transition-state theory on optB88-vdW//r2SCAN+rVV10 run on bare (110) face of tungsten, reaction AcOH → OAc* + H* (by O-H scission; AcOH = acetic acid), A = 1.13 nm², P = 10 Pa (remark: r2SCAN+rVV10 missed its lab check on sticking probabilities; the adsorbed molecule has a nearly broken bond; with estimated vibrations) finished: log10 of net reaction events per site per second at 150 °C, disregarding competing reactions = 4.5, log10 of net reaction events per site per second at 250 °C, disregarding competing reactions = 4.5, log10 of net reaction events per site per second at 350 °C, disregarding competing reactions = 4.4, log10 of net reaction events per site per second at 450 °C, disregarding competing reactions = 4.4
PBEsol + Kubo-Greenwood run on amorphous Ti3Al (a-Ti3Al), quenched from the melt, no thermal motion (remark: the same calculation in r2SCAN missed its lab check on glasses; a learned potential made the glass) finished: ρ(T → 0) = 166 μΩ·cm
r2SCAN+rVV10//rev-vdW-DF2 run on atomic Mo adsorbed on Si-terminated hexagonal MoSi2(10-11) (remark: the same calculation in rev-vdW-DF2 missed its lab check) finished: formation energy with solid elemental Mo as reference = 1.18 eV
HSE06 on r2SCAN geometries run on a-InGaZnO4, Ga atom (bonded to 4 O; 3.58 Å from the defect) at an O vacancy holding one H (charge +1; as H on metal; the missing O was bonded to 1 In, 1 Ga and 2 Zn; nearest metals Zn at 2.1 Å, Ga at 2.1 Å, In at 2.1 Å, Zn at 2.3 Å and Zn at 3.3 Å) (remark: such values missed their lab check; a learned potential made the glass) finished: ⁷¹Ga C_Q = 16.9 MHz
scalar-relativistic CCSD(T) run on pair of neutral S and Lu atoms in vacuum, lowest electronic state found, head-on collision, vs. center-of-mass energy (remark: not checked against measurements; less sure, as one determinant describes the pair poorly) finished: classical turning point at 100 eV = 1.044 Å
rev-vdW-DF2 run on vanadium on Mo's site beside O on S's site in free-standing monolayer 2H-MoS2 (remark: such values missed their lab check) finished: (+/0) thermodynamic transition level above the valence band edge = -0.24 eV, (+/0) thermodynamic transition level below the conduction band edge = 1.96 eV, charge-state transition energy E(+1/0) on the absolute vacuum scale = -6.40 eV, (0/-) thermodynamic transition level above the valence band edge = 0.64 eV, (0/-) thermodynamic transition level below the conduction band edge = 1.09 eV, charge-state transition energy E(0/-1) on the absolute vacuum scale = -5.52 eV
rev-vdW-DF2 run on Ru(acac)(CO)2 on Ru(0001), acac: acetylacetonate finished: shortest bond between an Ru atom of the adsorbate and an Ru atom of the surface = 2.49 Å, minimum adsorbate–surface C–Ru distance = 2.02 Å, minimum adsorbate–surface O–Ru distance = 2.05 Å, maximum C–C bond distance in the adsorbate = 1.52 Å, max. Ru-O bond length (adsorbate) = 2.14 Å, max. C-O bond length (adsorbate) = 1.43 Å
r²SCAN run on AlNi [Pm-3m], migration of the fluorine interstitial, rate-limiting transition state for 3D diffusion, F with 3 Al and 2 Ni neighbors finished: QTAIM atomic charge q(F) = -1.00 e, QTAIM atomic basin volume of F = 8.8 Å3
r²SCAN run on monoclinic HfO2 [P2_1/c], Si_Hf-F_O associate, most favourable atomic arrangement for each defect charge (remark: not checked against measurements) finished: relaxation volume in charge state 0 = 1.9 Å3
r2SCAN+rVV10//rev-vdW-DF2 run on reaction Ru(tmm)(CO)3* → Ru(CO)3* + tmm* on Ru/Si-terminated CsCl-type RuSi(110), tmm: trimethylenemethane (remark: the same calculation in rev-vdW-DF2 missed its lab check; the saddle is mainly another motion than the bond's breaking) finished: activation energy from the adsorbed reactant = 1.47 eV, apparent activation barrier, referenced to the gas-phase reactant = 0.84 eV
r2SCAN ΔSCF on r2SCAN+rVV10 geometries run on Mo(110) surface with a 1/2 ML (2×1) oxygen overlayer in threefold sites, F atom (in F4Mo; bonded to Mo; one of 3 alike) of reacted MoF6 (split into F4Mo (on Mo and O) and 2 × F (on Mo)), 0.89 nm⁻² coverage (remark: not checked against measurements; other products may be lower) finished: F 1s core-electron binding energy shift (ΔCEBE) relative to F bound to Mo in an isolated MoF6 molecule once the adsorbate-free substrate's work function is added = -4.33 eV, F 1s CLS in the initial-state approximation, relative to F bonded to Mo in gas-phase MoF6, after addition of the adsorbate-free slab's work function = -1.76 eV, core-hole screening part of the F 1s CLS relative to F bonded to Mo in an isolated MoF6 molecule, with the pre-adsorption surface work function added to the binding energy = -2.57 eV
a collision-limit estimate on CCSD(T)//PBE0-D3(BJ) with Lindemann falloff run on gas-phase reaction Co(CH2CHCH2)(CO)3 → Co(CH2CHCH2)(CO)2 + CO (remark: not checked against measurements; a large T1 diagnostic) finished: decadic logarithm of the maximum rate coefficient in s⁻¹ at 300 °C in 100 Pa of N2 = 5.7